Calculated properties

- amorphous SiO2 with 4.1 OH per 100 Å² of surface, tricarbonyl(trimethylenemethane)ruthenium adsorbed on a full inhibitor layer of benzotriazole (bound by benzotriazole + OH* → C6H4N3* + H2O; 2.1 per nm²), less one molecule per cell,, 1.45 nm² cell, gas at 10 Pa: transition-state theory on rev-vdW-DF2//r²SCAN+rVV10 (remark: not checked against measurements; one patch of a glass that a learned potential made; the reference layer relaxed to a lower form; the slab has a lower form; with estimated vibrations) lg θeq for molecular adsorption at 250 °C, with no reactions considered -8.1